DFT results

dimer-to-monomer reaction (CuI)2 → CuI + CuI in the vapor phase / CCSD(T)//ωB97X-D3(BJ) (remark: not checked against measurements) / dissociation energy at 0 K 2.52 eV
gas-phase dissociation NHiPr → (CH3)2CNH + H, parent molecule: isopropylaminyl radical / r²SCAN-D4//ωB97X-D3(BJ) (remark: not checked against measurements) / dissociation energy at 0 K 1.12 eV
gas-phase SiClBr2 fragmenting into SiBr2 and atomic chlorine / r²SCAN-D4//ωB97X-D3(BJ) (remark: not checked against measurements) / dissociation energy at 0 K 3.14 eV
gas-phase SiF3 fragmenting into SiF2 and atomic fluorine / r²SCAN-D4//ωB97X-D3(BJ) (remark: not checked against measurements) / dissociation energy at 0 K 4.78 eV
gas-phase dissociation SnH3(iPr) → SnH2(iPr) + H / CCSD(T)//ωB97X-D3(BJ) (remark: not checked against measurements) / dissociation energy at 0 K 3.22 eV
gas-phase bond cleavage of CH2=CHCN giving CH2CCN + H, parent molecule: acrylonitrile / r²SCAN-D4//ωB97X-D3(BJ) (remark: not checked against measurements) / dissociation energy at 0 K 4.12 eV
gas-phase dissociation AlMe2(PH3) → AlMe2 + PH3 / r²SCAN-D4//ωB97X-D3(BJ) (remark: not checked against measurements) / dissociation energy at 0 K 0.52 eV
the gas-phase dissociation SiH2(NCO) → SiH(NCO) + H / CCSD(T)//ωB97X-D3(BJ) (remark: not checked against measurements) / dissociation energy at 0 K 2.51 eV
cleavage of the Ti(OH)2–OH bond in gas-phase Ti(OH)3 / PBE0-D3(BJ)//ωB97X-D3(BJ) (remark: not checked against measurements) / dissociation energy at 0 K 4.96 eV
gas-phase ClO3 fragmenting into ClO2 and atomic oxygen / r²SCAN-D4//ωB97X-D3(BJ) (remark: not checked against measurements) / dissociation energy at 0 K 1.85 eV
gas-phase dissociation Ge(O)Me2 → GeMe2 + O / CCSD(T)//ωB97X-D3(BJ) (remark: not checked against measurements; a structure keeps a stray imaginary mode) / dissociation energy at 0 K 4.86 eV
gas-phase IrO2(OH) fragmenting into IrO(OH) and atomic oxygen / r²SCAN-D4//ωB97X-D3(BJ) (remark: not checked against measurements) / dissociation energy at 0 K 5.00 eV